{"formula": "Ti3Fe2Pd", "sg": "P4/mmm", "xc": "EAM (force field)", "B_0 [GPa]": 137}
{"formula": "tetragonal MnFe4Co2Pt", "sg": "I4/mmm", "xc": "MACE-MPA-0 (machine-learned potential)", "B_0 [GPa]": 185}
{"formula": "Mn2InGa", "sg": "P4/mmm", "xc": "SevenNet-l3i5 (machine-learned potential)", "B_0 [GPa]": 66}
{"formula": "BaSrSc4O8", "sg": "P-31m", "xc": "SevenNet-l3i5 (machine-learned potential)", "B_0 [GPa]": 72}
{"formula": "rhombohedral LiNGeO", "sg": "R-3", "xc": "MACE-MPA-0 (machine-learned potential)", "B_0 [GPa]": 49}
{"formula": "GaTlF6", "sg": "R-3", "xc": "r2SCAN", "B_0 [GPa]": 35}
{"formula": "tetragonal BaLaSn2O6", "sg": "P4/mmm", "xc": "PET-OMat-S (machine-learned potential)", "B_0 [GPa]": 130}
{"formula": "orthorhombic RhSbS", "sg": "Pmn2_1", "xc": "BEEF-vdW", "B_0 [GPa]": 107}
{"formula": "rhombohedral MgZn3SeTe3", "sg": "R3m", "case": "on the lattice of MgCd3SeTe3", "xc": "PET-MAD-S 1.6+D3(BJ) (machine-learned potential)", "B_0 [GPa]": 23}
{"formula": "MgZn4STe4", "sg": "I-4m2", "xc": "PBEsol", "B_0 [GPa]": 52}
{"formula": "Au3Ag", "sg": "I4/mmm", "xc": "r2SCAN", "B_0 [GPa]": 140}
{"formula": "monoclinic Zr4Pt4SiGe3", "sg": "Pm", "xc": "PBEsol", "B_0 [GPa]": 190}